DFT results

| crystal | case | method | remark | result |
|---|---|---|---|---|
| polar orthorhombic (Pca21) ZrO2 with In on 12.5% of the cation sites and Ta on 12.5% of the cation sites | stress-free, one quasi-random Zr24In4Ta4O64 cell, single domain, axis 1 the long one and 3 along the polarization as counted from fluorite | DFT-LDA | not checked against measurements | stiffness coefficient C11 362 GPa; stiffness coefficient C22 379 GPa; stiffness coefficient C33 358 GPa; stiffness coefficient C23 131 GPa; stiffness coefficient C13 112 GPa; stiffness coefficient C12 152 GPa |
| wurtzite ZnO with Mg on 50% of the cation sites | (0001) film at -3% biaxial strain, one quasi-random Zn24Mg24O48 cell, single domain | DFT-LDA | not checked against measurements | stiffness coefficient C11 222 GPa; stiffness coefficient C12 137 GPa; stiffness coefficient C13 118 GPa; stiffness coefficient C33 262 GPa; stiffness coefficient C44 35 GPa |
| polar Pca2₁ ZrO2 containing Cr on 6.25% of cation sites together with compensating O-site vacancies on 1.56% of O sites | cell and ions relaxed to zero stress, single Zr30Cr2O63 SQS cell, single-domain state, 1 along the long axis, 3 along P measured from the fluorite phase | r²SCAN | not checked against measurements | stiffness coefficient C11 321 GPa; stiffness coefficient C22 374 GPa; stiffness coefficient C33 359 GPa; stiffness coefficient C23 123 GPa; stiffness coefficient C13 95 GPa; stiffness coefficient C12 129 GPa |
| polar orthorhombic (Pca21) HfO2 with N on 9.38% of the anion sites and compensating vacancies on 4.69% of the O sites | stress-free, Hf32O55N6 cell, single domain, axis 1 the long one and 3 along the polarization as counted from fluorite | r²SCAN | not checked against measurements | stiffness coefficient C11 370 GPa; stiffness coefficient C22 408 GPa; stiffness coefficient C33 436 GPa; stiffness coefficient C23 142 GPa; stiffness coefficient C13 112 GPa; stiffness coefficient C12 141 GPa |
| wurtzite Al0.75Sc0.25N with Hf on 6.25% of the cation sites and compensating vacancies on 2.08% of the cation sites | (0001) film at 0% biaxial strain, one quasi-random Al32Sc12Hf3N48 cell, single domain | r²SCAN | not checked against measurements | stiffness coefficient C11 305 GPa; stiffness coefficient C12 150 GPa; stiffness coefficient C13 125 GPa; stiffness coefficient C33 219 GPa; stiffness coefficient C44 107 GPa |
| wurtzite GaN with Lu on 50% of the cation sites | stress-free, one quasi-random Ga24Lu24N48 cell, single domain | DFT-LDA | not checked against measurements | stiffness coefficient C11 236 GPa; stiffness coefficient C12 141 GPa; stiffness coefficient C13 128 GPa; stiffness coefficient C33 165 GPa; stiffness coefficient C44 72 GPa |
| polar orthorhombic Hf0.5Zr0.5O2 (space group Pca2₁) | Hf16Zr16O64 SQS (one configuration), (011) film, in-plane strain +1% biaxial, single domain, long axis labelled 1, polarization axis labelled 3 with its sense taken from the fluorite parent | GGA-PBEsol | not checked against measurements | stiffness coefficient C11 341 GPa; stiffness coefficient C22 372 GPa; stiffness coefficient C33 367 GPa; stiffness coefficient C23 120 GPa; stiffness coefficient C13 99 GPa; stiffness coefficient C12 130 GPa |
| Ca/V co-substituted wurtzite AlN with cation-site fractions of 8.33% Ca and 4.17% V | unstressed single-domain crystal, disorder represented by a single Al42Ca4V2N48 quasirandom cell | DFT-LDA | not checked against measurements | stiffness coefficient C11 337 GPa; stiffness coefficient C12 140 GPa; stiffness coefficient C13 122 GPa; stiffness coefficient C33 293 GPa; stiffness coefficient C44 99 GPa |
| polar orthorhombic (Pca21) ZrO2 with La on 3.12% of the cation sites and Cl on 1.56% of the anion sites | stress-free, one quasi-random Zr31LaO63Cl cell, single domain, axis 1 the long one and 3 along the polarization as counted from fluorite | HSE | not checked against measurements | stiffness coefficient C11 319 GPa; stiffness coefficient C22 376 GPa; stiffness coefficient C33 374 GPa; stiffness coefficient C23 123 GPa; stiffness coefficient C13 87 GPa; stiffness coefficient C12 123 GPa |
| Li/V co-substituted wurtzite AlN with cation-site fractions of 4.17% Li and 4.17% V | unstressed single-domain crystal, disorder represented by a single Al44Li2V2N48 quasirandom cell | r²SCAN | not checked against measurements | stiffness coefficient C11 375 GPa; stiffness coefficient C12 133 GPa; stiffness coefficient C13 105 GPa; stiffness coefficient C33 340 GPa; stiffness coefficient C44 114 GPa |
| polar orthorhombic (Pca21) ZrO2 with Ba on 6.25% of the cation sites and compensating vacancies on 3.12% of the O sites | (001) film at +2% biaxial strain, one quasi-random Zr30Ba2O62 cell, single domain, axis 1 the long one and 3 along the polarization as counted from fluorite | GGA-PBEsol | not checked against measurements | stiffness coefficient C11 215 GPa; stiffness coefficient C22 264 GPa; stiffness coefficient C33 277 GPa; stiffness coefficient C23 71 GPa; stiffness coefficient C13 59 GPa; stiffness coefficient C12 51 GPa |
| Ga/La co-substituted wurtzite AlN with cation-site fractions of 8.33% Ga and 8.33% La | unstressed single-domain crystal, disorder represented by a single Al40Ga4La4N48 quasirandom cell | r²SCAN+rVV10 | not checked against measurements | stiffness coefficient C11 334 GPa; stiffness coefficient C12 136 GPa; stiffness coefficient C13 108 GPa; stiffness coefficient C33 334 GPa; stiffness coefficient C44 91 GPa |
| Ca/Ti co-substituted wurtzite AlN with cation-site fractions of 8.33% Ca and 8.33% Ti | unstressed single-domain crystal, disorder represented by a single Al40Ca4Ti4N48 quasirandom cell | r²SCAN+rVV10 | not checked against measurements | stiffness coefficient C11 338 GPa; stiffness coefficient C12 141 GPa; stiffness coefficient C13 118 GPa; stiffness coefficient C33 298 GPa; stiffness coefficient C44 103 GPa |
| polar orthorhombic (Pca21) HfO2 with La on 6.25% of the cation sites and Ta on 6.25% of the cation sites | (001) film at -2% biaxial strain, one quasi-random Hf28La2Ta2O64 cell, single domain, axis 1 the long one and 3 along the polarization as counted from fluorite | GGA-PBEsol | not checked against measurements | stiffness coefficient C11 427 GPa; stiffness coefficient C22 398 GPa; stiffness coefficient C33 402 GPa; stiffness coefficient C23 154 GPa; stiffness coefficient C13 145 GPa; stiffness coefficient C12 192 GPa |
| wurtzite-type Al0.67Sc0.33N with boron substituted on 12.5% of the cation sites | unstressed single-domain crystal, disorder represented by a single Al26Sc16B6N48 quasirandom cell | GGA-PBEsol | not checked against measurements | stiffness coefficient C11 277 GPa; stiffness coefficient C12 147 GPa; stiffness coefficient C13 122 GPa; stiffness coefficient C33 158 GPa; stiffness coefficient C44 92 GPa |
| wurtzite-type Al0.83Sc0.17N with lutetium substituted on 4.17% of the cation sites | unstressed single-domain crystal, disorder represented by a single Al38Sc8Lu2N48 quasirandom cell | DFT-LDA | not checked against measurements | stiffness coefficient C11 330 GPa; stiffness coefficient C12 150 GPa; stiffness coefficient C13 133 GPa; stiffness coefficient C33 257 GPa; stiffness coefficient C44 100 GPa |
| polar orthorhombic (Pca21) HfO2 with Gd on 6.25% of the cation sites and F on 3.12% of the anion sites | stress-free, one quasi-random Hf30Gd2O62F2 cell, single domain, axis 1 the long one and 3 along the polarization as counted from fluorite | r²SCAN | not checked against measurements | stiffness coefficient C11 361 GPa; stiffness coefficient C22 401 GPa; stiffness coefficient C33 397 GPa; stiffness coefficient C23 132 GPa; stiffness coefficient C13 108 GPa; stiffness coefficient C12 142 GPa |
| wurtzite-type ZnO with calcium substituted on 8.33% of the cation sites | (0001) film, equibiaxial strain +2%, one SQS realization (Zn44Ca4O48), single polarization domain | r²SCAN+rVV10 | not checked against measurements | stiffness coefficient C11 195 GPa; stiffness coefficient C12 122 GPa; stiffness coefficient C13 106 GPa; stiffness coefficient C33 153 GPa; stiffness coefficient C44 41 GPa |
| polar Pca2₁ HfO2 containing Be on 6.25% of cation sites together with compensating O-site vacancies on 3.12% of O sites | cell and ions relaxed to zero stress, single Hf30Be2O62 SQS cell, single-domain state, 1 along the long axis, 3 along P measured from the fluorite phase | r²SCAN | not checked against measurements | stiffness coefficient C11 323 GPa; stiffness coefficient C22 376 GPa; stiffness coefficient C33 385 GPa; stiffness coefficient C23 126 GPa; stiffness coefficient C13 101 GPa; stiffness coefficient C12 124 GPa |
| wurtzite-type GaN with gadolinium substituted on 33.3% of the cation sites | (0001) film, equibiaxial strain -1%, one SQS realization (Ga32Gd16N48), single polarization domain | GGA-PBEsol | not checked against measurements | stiffness coefficient C11 219 GPa; stiffness coefficient C12 120 GPa; stiffness coefficient C13 116 GPa; stiffness coefficient C33 223 GPa; stiffness coefficient C44 49 GPa |
| polar orthorhombic ZrO2 with Si substituting for 6.25% of the cations | Zr30Si2O64 SQS (one configuration), (111) film, in-plane strain -1% biaxial, single domain, long axis labelled 1, polarization axis labelled 3 with its sense taken from the fluorite parent | DFT-LDA | not checked against measurements | stiffness coefficient C11 358 GPa; stiffness coefficient C22 383 GPa; stiffness coefficient C33 375 GPa; stiffness coefficient C23 141 GPa; stiffness coefficient C13 130 GPa; stiffness coefficient C12 157 GPa |
| La-doped polar orthorhombic (Pca2_1) Hf0.5Zr0.5O2 with La on 6.25% of cation sites, compensating vacancies on 1.56% and uncompensated vacancies on 1.56% of the O sites | cell and ions relaxed to zero stress, single Hf15Zr15La2O62 SQS cell, single-domain state, 1 along the long axis, 3 along P measured from the fluorite phase | GGA-PBEsol | not checked against measurements; the gap is narrow, which makes responses unsure | stiffness coefficient C11 344 GPa; stiffness coefficient C22 349 GPa; stiffness coefficient C33 343 GPa; stiffness coefficient C23 118 GPa; stiffness coefficient C13 109 GPa; stiffness coefficient C12 138 GPa |
| Mg/Zr co-substituted wurtzite Al0.75Sc0.25N with cation-site fractions of 2.08% Mg and 2.08% Zr | unstressed single-domain crystal, disorder represented by a single Al34Sc12ZrMgN48 quasirandom cell | r²SCAN | not checked against measurements | stiffness coefficient C11 321 GPa; stiffness coefficient C12 144 GPa; stiffness coefficient C13 127 GPa; stiffness coefficient C33 244 GPa; stiffness coefficient C44 103 GPa |
| wurtzite-type GaN with scandium substituted on 50% of the cation sites | (0001) film, equibiaxial strain +1%, one SQS realization (Ga24Sc24N48), single polarization domain | GGA-PBEsol | not checked against measurements | stiffness coefficient C11 251 GPa; stiffness coefficient C12 145 GPa; stiffness coefficient C13 124 GPa; stiffness coefficient C33 122 GPa; stiffness coefficient C44 85 GPa |
| wurtzite-type AlN with scandium substituted on 41.7% of the cation sites | (0001) film, equibiaxial strain +3%, one SQS realization (Al28Sc20N48), single polarization domain | r²SCAN+rVV10 | not checked against measurements | stiffness coefficient C11 283 GPa; stiffness coefficient C12 151 GPa; stiffness coefficient C13 138 GPa; stiffness coefficient C33 106 GPa; stiffness coefficient C44 133 GPa |
| Mg/Ti co-substituted wurtzite AlN with cation-site fractions of 16.7% Mg and 16.7% Ti | unstressed single-domain crystal, disorder represented by a single Al32Mg8Ti8N48 quasirandom cell | r²SCAN+rVV10 | not checked against measurements | stiffness coefficient C11 332 GPa; stiffness coefficient C12 140 GPa; stiffness coefficient C13 121 GPa; stiffness coefficient C33 259 GPa; stiffness coefficient C44 102 GPa |
| wurtzite-type Al0.67Sc0.33N with gallium substituted on 8.33% of the cation sites | unstressed single-domain crystal, disorder represented by a single Al28Sc16Ga4N48 quasirandom cell | DFT-LDA | not checked against measurements | stiffness coefficient C11 307 GPa; stiffness coefficient C12 159 GPa; stiffness coefficient C13 140 GPa; stiffness coefficient C33 192 GPa; stiffness coefficient C44 98 GPa |
| polar orthorhombic (Pca21) HfO2 with Al on 6.25% of the cation sites and compensating vacancies on 1.56% of the O sites | (111) film at 0% biaxial strain, one quasi-random Hf30Al2O63 cell, single domain, axis 1 the long one and 3 along the polarization as counted from fluorite | DFT-LDA | not checked against measurements | stiffness coefficient C11 374 GPa; stiffness coefficient C22 407 GPa; stiffness coefficient C33 412 GPa; stiffness coefficient C23 142 GPa; stiffness coefficient C13 124 GPa; stiffness coefficient C12 153 GPa |
| wurtzite-type GaN with scandium substituted on 8.33% of the cation sites | (0001) film, equibiaxial strain +3%, one SQS realization (Ga44Sc4N48), single polarization domain | GGA-PBEsol | not checked against measurements | stiffness coefficient C11 276 GPa; stiffness coefficient C12 92 GPa; stiffness coefficient C13 90 GPa; stiffness coefficient C33 277 GPa; stiffness coefficient C44 91 GPa |
| polar Pca2₁ Hf0.5Zr0.5O2 containing Sr on 3.12% of cation sites together with compensating O-site vacancies on 1.56% of O sites | Zr16Hf15SrO63 SQS (one configuration), (111) film, in-plane strain +1% biaxial, single domain, long axis labelled 1, polarization axis labelled 3 with its sense taken from the fluorite parent | r²SCAN+rVV10 | not checked against measurements | stiffness coefficient C11 344 GPa; stiffness coefficient C22 371 GPa; stiffness coefficient C33 370 GPa; stiffness coefficient C23 119 GPa; stiffness coefficient C13 102 GPa; stiffness coefficient C12 130 GPa |
| polar Pca2₁ Hf0.5Zr0.5O2 containing Ba on 6.25% of cation sites together with compensating O-site vacancies on 3.12% of O sites | Hf15Zr15Ba2O62 SQS (one configuration), (001) film, in-plane strain -2% biaxial, single domain, long axis labelled 1, polarization axis labelled 3 with its sense taken from the fluorite parent | r²SCAN | not checked against measurements | stiffness coefficient C11 398 GPa; stiffness coefficient C22 331 GPa; stiffness coefficient C33 362 GPa; stiffness coefficient C23 125 GPa; stiffness coefficient C13 123 GPa; stiffness coefficient C12 164 GPa |
| polar orthorhombic (Pca21) HfO2 with Si on 6.25% of the cation sites | stress-free, one quasi-random Hf30Si2O64 cell, single domain, axis 1 the long one and 3 along the polarization as counted from fluorite | HSE | not checked against measurements | stiffness coefficient C11 214 GPa; stiffness coefficient C22 389 GPa; stiffness coefficient C33 362 GPa; stiffness coefficient C23 127 GPa; stiffness coefficient C13 32 GPa; stiffness coefficient C12 99 GPa |